Computed values

r2SCAN+rVV10//rev-vdW-DF2 run on the reaction CHCCHC* → CHCCC* + H* on Al-terminated θ-CuAl2(001) (remark: the same calculation in rev-vdW-DF2 missed its lab check; the surface itself rearranges) finished: intrinsic activation energy of the surface step, from the adsorbed reactant = 1.14 eV